Calculated properties

* interfacial N dangling bond backed by three Ga, with F added, in SiO2 on the polar faces of GaN, in the GaN, 1.1 Å away from interface 2 with SiO2, nitrogen face (000-1): TASK (remark: one site in one model; one charge is only metastable; a lower structure may be missing; a nearby site is lower; a lower state of another sort isn't counted; the carrier is trapped on other atoms nearby; the same calculation in HSE06 missed its lab check) transition level above valence band of GaN (+1/0) -0.22 eV